compound & symmetry & theory & remark & magnetization M [μB per atom] \\
\hline
Li2GdScNb20O32 & P1 & HSE06 & the magnetic order is undecided & 0.1 \\